DD-PBE0 run on H at an interstitial site in amorphous Sn-Zn oxide (Sn:Zn = 1:1 at. ratio) (remark: a learned potential made the glass; not checked against measurements; some of its traps are shallow in r2SCAN, and may ionise in a larger cell) finished: std. dev. of the charge-state transition level ε(+1/-1) over sites = 0.27 eV, standard deviation over sites of the transition level ε(+1/-1), including any exothermic hop at each charge = 0.26 eV
RPBE//rev-vdW-DF2 run on HfHCl2 adsorbate on the Hf/N-terminated HfN(100) facet (remark: the same calculation in rev-vdW-DF2 missed its lab check) finished: E_form (ref. Hf(s), HCl(g), H2(g)) = -3.94 eV
HSE06-D3(BJ)//r²SCAN+rVV10 run on monoclinic HfO2(-111) ALD starting surface with 2.3 terminal hydroxyls and 2.3 bridging hydroxyls (OH) per nm², reaction O-H* + WCl5 → O-WCl4* + HCl (first ligand exchange), slab model with a 1.31 nm² lateral cell (remark: not checked against measurements; other bonds change too) finished: adsorption energy of the reactant before it reacts (negative values mean binding) = -3.68 eV
DLPNO-CCSD(T)/CBS//B3LYP-D4 plus ωB97M-V/SMD solvation run on HF2⁻-induced splitting of Si(OSiH3)F2-OSiH3 (SiO2 model cluster) at its Si–O bond under aqueous conditions, associative path, 1 extra explicit water, 1 M etchant (remark: this method missed its lab check; with so few waters the separated reactants lie too high, so the etchant seems too reactive) finished: reactant-complex free energy at 25 °C, referenced to the free reactants = 21.8 kJ/mol, Gibbs free energy change at 25 °C from the separated reactants to transition state 1 (Si-F bond-forming step) = 23.1 kJ/mol, G(first intermediate, adduct) − G(separated reactants) at 25 °C = 3.1 kJ/mol, Gibbs energy at 25 °C of the second transition state, where the silicon–oxygen bond forms, referenced to infinitely separated reactants = 26.7 kJ/mol, ΔG(IM2) relative to isolated reactants (adduct, T = 25 °C) = 30.9 kJ/mol, ΔG of TS3 vs. separated reactants (Si-O bond breaking, 2 H transfers, 25 °C) = 48.6 kJ/mol